{"compound": "As₄HgMgSn₂", "space_group": "I4̄", "system": "Hg_{Mg} center, in the growth that favours it most", "method": "r2SCAN+rVV10 with HSE06 band edges", "defect formation energy ΔHD,q (q = 0, EF = EV) [eV]": 0.10}
{"compound": "baddeleyite-type HfO₂", "system": "Ca_{Hf}-Zr_{Hf} associate", "method": "HSE06", "remark": "the host may rearrange around Ca_Hf–Zr_Hf(0)", "(0/-2) level relative to the valence band maximum [eV]": 1.21, "(0/-2) level's depth below the conduction band minimum [eV]": 4.48}
{"compound": "Ba₂CuH₆O₆", "space_group": "P2₁/c", "system": "(001) surface plane, outermost layer O, subsurface 2 H, Cu, a half-occupied layer of H and O, from the bulk band edges", "method": "HSE06", "electron affinity (EA) [eV]": 1.8}
{"compound": "CSi", "space_group": "P3m1", "system": "V_{Si} center, site 1b at 1/3 2/3 0.2", "method": "HSE06", "(+2/+1) level relative to the valence band maximum [eV]": 1.31, "(+2/+1) level's depth below the conduction band minimum [eV]": 1.32, "(-1/-2) level relative to the valence band maximum [eV]": 2.41, "(-1/-2) level's depth below the conduction band minimum [eV]": 0.22}
{"compound": "BaCaTe4", "space_group": "P4/nbm", "system": "Br on Te's site", "method": "DD-RSH-CAM", "(0/-1) level relative to the valence band maximum [eV]": 0.15, "(0/-1) level's depth below the conduction band minimum [eV]": 0.83}
{"compound": "Mg₃O₄Zn", "space_group": "P4/mmm", "system": "(110) surface plane, outermost layer Mg3O4Zn, subsurface Mg3O4Zn, from the bulk band edges", "method": "r2SCAN", "electron affinity (EA) [eV]": 1.3}
{"compound": "Ca₂Rh", "space_group": "Fm3̄m", "system": "V_{Rh}× center, Rh-rich", "method": "r2SCAN", "formation energy before geometry optimization [eV]": 1.07, "change in total magnetic moment [μ_B]": 0.0}
{"compound": "AlH2P3O10·2H2O", "space_group": "P2/c", "system": "(100) surface, ending in H over H and 2 O, from the bulk band edges", "method": "HSE06", "electron affinity (EA) [eV]": 1.4}
{"compound": "Sb₂Se₂Te", "space_group": "R3m", "system": "Hᵢ center", "method": "r2SCAN+rVV10 with HSE06 band edges", "(+1/-1) level relative to the valence band maximum [eV]": 0.32, "(+1/-1) level's depth below the conduction band minimum [eV]": 0.33}
{"compound": "CaSiSr", "space_group": "Pnma", "system": "Eu_{Ca} center", "method": "r2SCAN with HSE06 band edges", "number of unpaired electrons in the +1 charge state": 6, "number of unpaired electrons in the 0 charge state": 7}
{"compound": "Nb₂O₃", "space_group": "R3̄", "system": "(011̄2) surface plane, outermost layer NbO (out of NbO₂), subsurface O (out of NbO₂) and NbO", "method": "r2SCAN", "vertical relaxation of surface niobium (negative towards the centre of the slab) [angstrom]": -0.64, "vertical relaxation of surface oxygen (negative towards the centre of the slab) [angstrom]": -0.04}
{"compound": "Ba₄MnO₁₂Sn₃", "space_group": "Im3̄m", "system": "(211) surface plane, outermost layer a half-occupied layer of O, subsurface Ba₂MnSnO₂, from the bulk band edges", "method": "HSE06", "ionization energy [eV]": 7.0}
{"compound": "AuInS", "space_group": "P2₁/c", "system": "Cr_{In} center", "method": "r2SCAN with HSE06 band edges", "remark": "further charges may be stable", "photoluminescence linewidth at room temperature for recombination of a valence-band hole with the defect in charge state -1 [eV]": 0.25}
{"compound": "CaCl₂·6H₂O", "space_group": "P321", "system": "(0001) surface plane, outermost layer 3 H, subsurface 3 O, from the bulk band edges", "method": "r2SCAN+rVV10", "electron affinity (EA) [eV]": 2.2}
{"compound": "β-N₄Si₃", "system": "interstitial Cr (Crᵢ) diffusion, q=+1, unpaired electrons: 5", "method": "HSE06", "ΔEm ([0 0 1] direction) [eV]": 0.11}
{"compound": "C₄NbZr₃", "space_group": "R3̄m", "system": "(011̄8) surface plane, outermost layer C4NbZr3, subsurface C4NbZr3", "method": "r2SCAN", "surface formation energy [J/m^2]": 1.6}